{"formula": "thermal ALD of Ru on Ru(0001) from Ru(dmpd)2, then HI, then H2", "case": "doses: 10 Pa for 2 s then 100 Pa for 10 s then 100 Pa for 10 s, with 5 s purges, dmpd: 2,4-dimethylpentadienyl", "xc": "a mean-field microkinetic model on rev-vdW-DF2 (worse than guessing on published processes)", "remark": "this model missed its lab check; the model has no sink for the precursor's carbon, so any that stays limits growth; no growth of Ru, with solid C favoured; that may be false, as this functional puts deposition too far uphill; not yet steady", "net Ru growth per cycle (100 °C) [atoms/nm²]": 0.059}